Simulation summary

When HfO₂ in the monoclinic P21/c phase with cation-site fractions of 12.5% Y and 6.25% Ce and a compensating O-site vacancy fraction of 3.12% (zero external stress, random alloy modelled by one Hf₂₆Y₄Ce₂O₆₂ SQS) is calculated with r2SCAN+rVV10, the mean static dielectric constant at fixed strain is 18.1, the lowest principal static dielectric constant at constant strain is 16.3, the second-largest principal static permittivity at constant strain is 18.0 and the largest principal static dielectric constant at fixed strain is 20.0.